Simulation summary

reaction Mo(CH2CHCH2)Cp(CO)2* → Mo(cyclo[CCHCHCHCH])(CH2CHCH2)(CO)2* + H* on Mo(321) precovered with 1.8 CH2CHCH2 per nm², slab cell with a surface area of 1.67 nm²; harmonic transition-state theory on RPBE//rev-vdW-DF2 (remark: the layer rearranges into a higher form than its reference, and a lower one may exist; the search may have missed a lower arrangement of the layer; may be too fast, as any rise to the separated fragments isn't counted); log10 of the unblocked reaction probability per gas-surface encounter at 300 °C (no blocking by the layer) -2.8
decomposition of surface-bound (CH3)3CNH2 to surface-bound CH3C(CH2)(CH3)NH2 and H on Ru(0001) with 2.9 coadsorbed CH2CHCH2 per nm², slab cell with a surface area of 1.02 nm²; harmonic transition-state theory on rev-vdW-DF2 (remark: this method missed its lab check on clean surfaces' barriers; any barrier to entering the layer is left out; may be too fast, as any rise to the separated fragments isn't counted); log10 of the unblocked reaction probability per gas-surface encounter at 300 °C (no blocking by the layer) -2.0
the reaction CH3OH* → CH3O* + H* on Ir(211) precovered with 1.8 CH2CHCH2 per nm², 1.09 nm² cell; harmonic transition-state theory on r²SCAN+rVV10//rev-vdW-DF2 (remark: the same calculation in rev-vdW-DF2 missed its lab check on clean surfaces' barriers; any barrier to entering the layer is left out); log10 of the unblocked reaction probability per gas-surface encounter at 300 °C (no blocking by the layer) -0.1
surface reaction N2H4* → NH2NH* + H* on the (211) face of rhodium at an initial methylcyclopentadienyl (MeCp) coverage of 1.7 nm⁻², slab cell with a surface area of 1.78 nm²; harmonic transition-state theory on rev-vdW-DF2 (remark: this method missed its lab check on clean surfaces' barriers; the layer has a lower arrangement that the search missed; any barrier to entering the layer is left out); log10 of the unblocked reaction probability per gas-surface encounter at 300 °C (no blocking by the layer) 0.0